DFT results

Calculations on La4SnP2 (Cmcm) with r²SCAN+rVV10 yield a shortest La–P bond length of 2.89 Å and a shortest La–Sn bond length of 3.21 Å. With DFT (r2SCAN), we obtain for Ca5TaN4F2 (Amm2) a shortest Ta–N bond length of 1.95 Å, a shortest Ca–N bond length of 2.27 Å and a shortest Ca–F bond length of 2.36 Å. Calculations on Y2OCl2 (C2/m) with r²SCAN+rVV10 yield a shortest Y–O bond length of 2.21 Å and a shortest Y–Cl bond length of 2.75 Å. With DFT (r2SCAN), we obtain for Ga$_{3}$MgBa$_{4}$ (Pmm2) a distance between nearest gallium atoms of 2.64 Å, a shortest Mg–Ga bond length of 2.64 Å and a shortest Ba–Ga bond length of 3.39 Å. Calculations on Ba2AgSi (R3m) with r²SCAN+rVV10 yield a shortest Ag–Si bond length of 2.67 Å, a shortest Ba–Si bond length of 3.37 Å and a shortest Ba–Ag bond length of 3.38 Å. Calculations on Bi$_{2}$Sr$_{6}$P (P2$_{1}$/c) with r²SCAN+rVV10 yield a shortest Sr–P bond length of 2.93 Å and a shortest Sr–Bi bond length of 3.37 Å. Calculations on In$_{2}$AgBa$_{5}$ (I4/mcm) with DFT (r2SCAN) yield a distance between nearest indium atoms of 2.97 Å, a shortest Ba–In bond length of 3.63 Å and a shortest Ba–Ag bond length of 3.84 Å. With r²SCAN+U+rVV10, we obtain for Ni(CO3)(O2) (P1) a distance between nearest oxygen atoms of 1.21 Å, a shortest C–O bond length of 1.26 Å and a shortest Ni–O bond length of 2.01 Å. With DFT (r2SCAN), we obtain for Ba5TaN4F2 (Amm2) a shortest Ta–N bond length of 1.96 Å, a shortest Ba–N bond length of 2.60 Å and a shortest Ba–F bond length of 2.74 Å. With DFT (r2SCAN), we obtain for YZr3 (P-6m2) a distance between nearest zirconium atoms of 3.15 Å and a distance between nearest yttrium atoms of 3.33 Å. Calculations on calcium nickel nitride (P4$_{2}$/mmc) with DFT (r2SCAN) yield a shortest Ni–N bond length of 1.77 Å and a shortest Ca–N bond length of 2.49 Å. With r²SCAN+rVV10, we obtain for U$_{2}$Rb$_{3}$S$_{7}$ (C2/m) a shortest U–S bond length of 2.43 Å and a shortest Rb–S bond length of 3.47 Å. With DFT (r2SCAN), we obtain for SnPd$_{6}$Ba$_{12}$ (Im$\bar{3}$) a distance between nearest palladium atoms of 2.75 Å, a shortest Ba–Pd bond length of 3.15 Å and a shortest Ba–Sn bond length of 4.07 Å. With r²SCAN+rVV10, we obtain for AgBa$_{6}$N$_{3}$ (P$\bar{1}$) a shortest Ba–N bond length of 2.70 Å and a shortest Ag–Ba bond length of 3.35 Å. Calculations on Sr5Sn2Bi (I4/mcm) with DFT (r2SCAN) yield a distance between nearest tin atoms of 3.00 Å, a shortest Sr–Sn bond length of 3.44 Å and a shortest Sr–Bi bond length of 3.65 Å. With DFT (r2SCAN), we obtain for Nb$_{2}$La$_{2}$Ge$_{2}$N (I4/mmm) a shortest Nb–N bond length of 2.13 Å, a shortest La–N bond length of 2.75 Å and a shortest Nb–Ge bond length of 2.86 Å. Calculations on IrLa$_{6}$Br$_{10}$ (P$\bar{1}$) with r²SCAN+rVV10 yield a shortest La–Ir bond length of 2.76 Å and a shortest La–Br bond length of 2.94 Å. With DFT (r2SCAN), we obtain for TaYbBa$_{2}$O$_{6}$ (R$\bar{3}$) a shortest Ta–O bond length of 2.00 Å, a shortest Yb–O bond length of 2.21 Å and a shortest Ba–O bond length of 2.88 Å. With DFT (r2SCAN), we obtain for Ba2Ag2Ga (C2/m) a shortest Ag–Ga bond length of 2.68 Å and a shortest Ba–Ag bond length of 3.38 Å. Calculations on La6ReI10 (P-1) with r²SCAN+rVV10 yield a shortest La–Re bond length of 2.84 Å and a shortest La–I bond length of 3.16 Å. Calculations on TiPu$_{2}$Ca$_{3}$N$_{6}$ (Cm) with DFT (r2SCAN) yield a shortest Ti–N bond length of 2.04 Å, a shortest Pu–N bond length of 2.31 Å and a shortest Ca–N bond length of 2.44 Å. Calculations on Al$_{2}$ZnCa$_{8}$ (C2/m) with DFT (r2SCAN) yield a shortest Ca–Al bond length of 3.16 Å and a shortest Ca–Zn bond length of 3.18 Å. Calculations on Y3IrTe2 (Immm) with r²SCAN+rVV10 yield a shortest Y–Ir bond length of 2.73 Å and a shortest Y–Te bond length of 3.08 Å. Calculations on BaN (P$\bar{1}$) with r²SCAN+rVV10 yield a distance between nearest nitrogen atoms of 1.30 Å and a shortest Ba–N bond length of 2.57 Å. Calculations on TcRb$_{2}$S$_{3}$ (C2/m) with r²SCAN+rVV10 yield a shortest Tc–S bond length of 2.21 Å and a shortest Rb–S bond length of 3.25 Å. Calculations on PaNa$_{2}$GeTe$_{4}$ (P2/m) with r²SCAN+rVV10 yield a shortest Ge–Te bond length of 3.02 Å, a shortest Pa–Te bond length of 3.05 Å and a shortest Na–Te bond length of 3.20 Å. Calculations on Ba7Al10 (R-3m) with DFT (r2SCAN) yield a distance between nearest aluminum atoms of 2.72 Å and a shortest Ba–Al bond length of 3.50 Å. With r²SCAN+U+rVV10, we obtain for Cu$_{2}$PbLiCl$_{6}$ (C2) a shortest Cu–Cl bond length of 2.22 Å, a shortest Li–Cl bond length of 2.28 Å and a shortest Pb–Cl bond length of 2.87 Å. Calculations on Sr2NiSi (R3m) with r²SCAN+rVV10 yield a shortest Ni–Si bond length of 2.38 Å, a shortest Sr–Ni bond length of 3.15 Å and a shortest Sr–Si bond length of 3.15 Å. Calculations on Sr5In2N4 (Cmce) with DFT (r2SCAN) yield a shortest In–N bond length of 2.18 Å and a shortest Sr–N bond length of 2.56 Å. Calculations on La6TcCl10 (P1) with r²SCAN+rVV10 yield a shortest La–Tc bond length of 2.39 Å and a shortest La–Cl bond length of 2.85 Å. Calculations on CoNiAg$_{2}$F$_{7}$ (Imma) with r²SCAN+U yield a shortest Co–F bond length of 1.92 Å, a shortest Ni–F bond length of 1.98 Å and a shortest Ag–F bond length of 2.30 Å.